First-principles data

formula & case & theory & remark & core-level C 1s binding energy (from the vacuum level of the adsorbate-free surface, calibrated to one measured line) [eV] \\
\hline
(101) face of alpha-cristobalite SiO$_{2}$ carrying 4.9 hydroxyls per square nanometre as single silanols & C atom (in C2H6NSi; bonded to 3 H and N) of the adsorbed product of the step O-SiH(NMe2)2* → O-SiH(NMeCH2)* + HNMe2 (earlier: SiH(NMe2)3 binds at O-H and loses NMe2 as HNMe2), coverage = 0.61/nm2 & HSE06 ΔSCF on r2SCAN+rVV10 geometries & its lab check passed, but had no case like this; the product may have lower forms & 291.41 \\